First-principles data

HfZr3CN3 (Pmmm, orthorhombic), Hf-site Ti, 1 out of 4
functional: PET-OMat-S (machine-learned potential)
substitutional energy: 0.57 eV

SnSi2Ge3 (P1), Ga substituting for Sn (site 2 of 2), 1 in 4
functional: optB88-vdW
remark: doubtful: it includes the strain energy of another functional's geometry
substitutional energy: -0.33 eV

Ta2O5 (C2/m), N substituting for O (site 2 of 3), 1 in 20
functional: SCAN
remark: doubtful: it includes the strain energy of another functional's geometry
substitutional energy: 4.89 eV

RuIr (R-3m, rhombohedral), Ru-site Ni, 1 out of 16
functional: GGA-PBEsol
substitutional energy: 0.23 eV